A random alloy of Lu2TiSnO7 [Fd-3m, No. 227] was studied in r²SCAN, where its cell volume per atom equals 11.9 Å3/atom.
The (100) face of MgAlO(PO4) [P21/c, No. 14] (outermost layer Mg, subsurface O) was studied in r²SCAN, where its surface relaxation Δz of the outer Mg atoms (relative to the slab center, outward positive) equals -1.25 Å.
A C–F defect pair (C_O–F_O) in α-quartz SiO2 was studied in HSE06 (remark: C_O–F_O(-1) has rearranged away from the named sites), where its binding energy E_b (isolated defects minus complex) for Fermi level at the conduction band minimum equals 0.26 eV.
Ga and Ti on each other's sites in Ti6GaC4 [Cmcm, No. 63] (charge: 0) was studied in r²SCAN, where its formation energy of a close antisite pair equals 4.37 eV.